First-principles data

α-quartz SiO2 in P3221, Mg on Si's site next to interstitial K, charge 0, spin 1/2, about C1 symmetry, nucleus: O with 1 Si at 1.63 Å and 1 Mg at 1.88 Å, with the most spin
functional: HSE06
remark: HSE06, which gave the structure, may spread the hole too far
atomic p spin population ρp (PAW sphere): 0.494 electrons